Computed values

| formula | space group | case | functional | migration barrier for interstitial Li along the easiest path [eV] |
|---|---|---|---|---|
| Bi₂Ge₃O₉ | P6₃/m, No. 176 | ion: Li, by: interstitial, directions: 1 | r2SCAN (on a learned potential's structures, which DFT didn't relax again where its forces were small, with any size correction from that potential's own relaxations) | 0.796 |
| Ga₂Si₂O₇ | C2/c, No. 15 | ion: Li, by: interstitial, directions: 1 | r2SCAN (on a learned potential's structures, which DFT didn't relax again where its forces were small, with any size correction from that potential's own relaxations) | 0.851 |
| CrFeTeO₆ | P4₂nm, No. 102 | ion: Li, by: interstitial, directions: 1 | r2SCAN+U (on a learned potential's structures, which DFT didn't relax again where its forces were small, with any size correction from that potential's own relaxations) | 0.663 |